First-principles data

r2SCAN+rVV10 gives MoCs₁₀As₁₄O₃SI₂ in #1 a bulk modulus of 10 GPa.
r²SCAN gives Sc2VN3 in C2/m a bulk modulus of 223 GPa.
r²SCAN predicts that PtRh₁₁CrMo₃ in #25 has a bulk modulus of 278 GPa.
r²SCAN predicts that lithium iron nitride in #115 has a bulk modulus of 106 GPa.